[r2SCAN+rVV10] PdSe in P42/m (remark: with most of the surface rearranged): elongation of the equilibrium shape = 1.04, flatness of the equilibrium shape = 1, share of the equilibrium shape on its main form of face = 23 %, mean surface energy of the equilibrium shape = 0.97 J/m², formation energy of a 5 nm particle = -0.231 eV per atom, sphericity of the equilibrium shape = 0.98
[r²SCAN] perovskite RhCaO3: elongation of the equilibrium shape = 1.01, flatness of the equilibrium shape = 1.01, share of the equilibrium shape on its main form of face = 38 %, mean surface energy of the equilibrium shape = 1.45 J/m², formation energy of a 5 nm particle = -1.766 eV per atom, sphericity of the equilibrium shape = 0.96
[r²SCAN] YAlO3 in Pnma: elongation of the equilibrium shape = 1.06, flatness of the equilibrium shape = 1.02, share of the equilibrium shape on its main form of face = 52 %, mean surface energy of the equilibrium shape = 1.70 J/m², formation energy of a 5 nm particle = -3.500 eV per atom, sphericity of the equilibrium shape = 0.938
[r2SCAN+rVV10] IrOsCe4 in C2/c: elongation of the equilibrium shape = 1.07, share of the equilibrium shape on its main form of face = 16 %, mean surface energy of the equilibrium shape = 1.15 J/m², formation energy of a 5 nm particle = -0.124 eV per atom, sphericity of the equilibrium shape = 0.96
[r2SCAN+rVV10] InSbTe4 in C2/m: elongation of the equilibrium shape = 1.04, flatness of the equilibrium shape = 1.469, share of the equilibrium shape on its main form of face = 27 %, mean surface energy of the equilibrium shape = 0.26 J/m², formation energy of a 5 nm particle = -0.077 eV per atom, sphericity of the equilibrium shape = 0.90
[r²SCAN] Y5Mo2O12 in C2/m: elongation of the equilibrium shape = 1.29, flatness of the equilibrium shape = 1.21, share of the equilibrium shape on its main form of face = 52 %, mean surface energy of the equilibrium shape = 1.218 J/m², formation energy of a 5 nm particle = -3.216 eV per atom, sphericity of the equilibrium shape = 0.89
[r2SCAN+rVV10] YCa3 in P4/nmm: elongation of the equilibrium shape = 1, flatness of the equilibrium shape = 1.18, share of the equilibrium shape on its main form of face = 29 %, mean surface energy of the equilibrium shape = 0.625 J/m², formation energy of a 5 nm particle = 0.239 eV per atom, sphericity of the equilibrium shape = 0.93
[r2SCAN+rVV10] Hf2Ba3O7 in I4/mmm: elongation of the equilibrium shape = 1, flatness of the equilibrium shape = 1.662, share of the equilibrium shape on its main form of face = 45 %, mean surface energy of the equilibrium shape = 1.07 J/m², formation energy of a 5 nm particle = -3.444 eV per atom, sphericity of the equilibrium shape = 0.85
[r²SCAN] Mn2LaSr3O8 in Amm2: elongation of the equilibrium shape = 1.02, flatness of the equilibrium shape = 1.24, share of the equilibrium shape on its main form of face = 38 %, mean surface energy of the equilibrium shape = 1.01 J/m², formation energy of a 5 nm particle = -2.806 eV per atom, sphericity of the equilibrium shape = 0.86
[r2SCAN+rVV10] Ba3B2N4 in P212121: elongation of the equilibrium shape = 1.27, flatness of the equilibrium shape = 1.029, share of the equilibrium shape on its main form of face = 57 %, mean surface energy of the equilibrium shape = 0.66 J/m², formation energy of a 5 nm particle = -1.159 eV per atom, sphericity of the equilibrium shape = 0.86
[r2SCAN+rVV10] Sn2Ni6B in Fm-3m: elongation of the equilibrium shape = 1, flatness of the equilibrium shape = 1, share of the equilibrium shape on its main form of face = 67 %, mean surface energy of the equilibrium shape = 1.763 J/m², formation energy of a 5 nm particle = -0.046 eV per atom, sphericity of the equilibrium shape = 0.93
[r2SCAN+rVV10] chalcopyrite SnMgAs2: elongation of the equilibrium shape = 1.01, flatness of the equilibrium shape = 1, share of the equilibrium shape on its main form of face = 41 %, mean surface energy of the equilibrium shape = 0.806 J/m², formation energy of a 5 nm particle = -0.229 eV per atom, sphericity of the equilibrium shape = 0.95